Calculated properties

| formula | space group | system | method | remark | result |
|---|---|---|---|---|---|
| tetragonal FeZn(110) | P4/mmm | 8.9 Å thick layer | HSE06 hybrid DFT | doubtful: the cells may be in different spin or electronic states, so their differences needn't come from the stated change | electron work function 4.1 eV |
| Ca2VO4 | Pbam | - | HSE06 hybrid DFT | - | magnetization M 0.1 μB/atom |
| orthorhombic Ba₃CaTe₂Se₂ | Cmmm | - | HSE06 hybrid DFT | - | m_h* (harmonic average over directions) 0.401 mₑ; ΔH_mix relative to Ba₃CaSe₄ (Cmmm) and Ba₃CaTe₄ (Cmmm) 51.31 meV atom⁻¹ |
| UCdO4 | R-3m | Ag substituting for Cd, 1 in 4 | GGA-PBEsol | - | lattice constant a 3.845 angstrom; c 17.52 angstrom; average bond length at the dopant site (8 nearest neighbors) 2.461 angstrom; relative change in volume per atom 0.392 % |